Simulation summary

| compound | system | method | result |
|---|---|---|---|
| initially bare Cu(110), then modified (added S: 11.2 per nm²) | recoil ejection of S from the surface, kick along the outward normal to the S atom, which has 4 S-Cu bonds to the surface and is outermost, 0.72 nm² cell at 0 K, one trajectory after a recoil of 6.542 eV | r2SCAN molecular dynamics | force pulling the S back (at 8.63 fs) 2.55 eV/Å; force pulling the S back (at 18.4 fs) 3.24 eV/Å; force pulling the S back (at 28.12 fs) 2.47 eV/Å; force pulling the S back (at 42.51 fs) 1.63 eV/Å; force pulling the S back (at 60.71 fs) 0.91 eV/Å; force pulling the S back (at 79.16 fs) 0.47 eV/Å |
| initially clean Mo(110) with 3.6 S atoms added per nm² | recoil ejection of S from the surface, kick along the outward normal to the S atom, which has 4 S-Mo bonds to the surface and is outermost, 0.84 nm² cell at 0 K, one trajectory after a recoil of 7.057 eV | r2SCAN molecular dynamics | force pulling the S back (at 8.44 fs) 3.88 eV/Å; force pulling the S back (at 18.48 fs) 4.03 eV/Å; force pulling the S back (at 31.91 fs) 3.01 eV/Å; force pulling the S back (at 47.54 fs) 1.20 eV/Å; force pulling the S back (at 71.92 fs) 0.61 eV/Å; force pulling the S back (at 101.64 fs) 0.21 eV/Å |